Simulation summary

Within rev-vdW-DF2, an ordered monolayer of the carboxylic acid C8H8O2 (R-COOH → RCOO* + ½ H2, R = benzyl) on bare Cu(100) (4.51 molecules per nm², 2 per cell) is found to have a mean number of adsorbate–substrate bonds of 2.5 per molecule and an average distance from the adsorbate's O to the surface Cu atoms it is bonded to of 2.02 Å.